First-principles data

At the ωB97M-V/SMD//B3LYP-D4 level, H3PO4-induced scission of the Si–O linkage of Si(OH)3-OH in the aqueous phase (4 added explicit waters, c(etchant) = 1 mol/L, along the associative path) (remark: this method missed its lab check) shows a free energy of activation ΔG_act (25 °C, max. rise from reactants or any prior minimum) of 67.5 kJ/mol, a log10 of the per-bond transition state theory rate in s⁻¹ at 25 °C in 1 M etchant of 1.0 and a common logarithm of the per-bond second-order rate constant k_2 in L mol⁻¹ s⁻¹ (Eyring theory, 25 °C, infinite dilution) of 1.0.